Computed values

BaGa2Ge2O8 [P21/c], Co on Ga's site, site 4e at 0.43 0.08 0.73, in the growth that favours it most | r2SCAN with HSE06 band edges (remark: further charges may be stable) | defect formation energy E^f for a mid-gap Fermi level 0.82 eV